At the PBEsol level, the yttrium niobium oxide YNbO$_4$ (Cmmm, No. 65) shows a formation energy per atom of -3.08 eV atom⁻¹.
According to AM05, intermetallic CaHfPt$_2$ (P4/mmm, No. 123) has a formation energy per atom of -0.97 eV atom⁻¹.
According to MS-B86bl, SnPb$_2$CGe$_2$ (I$\bar{4}$m2, No. 119) has a formation energy per atom of 0.70 eV atom⁻¹.
At the PBEsol level, RbKBi2F8 (C2/m) shows a formation energy per atom of -2.58 eV atom⁻¹.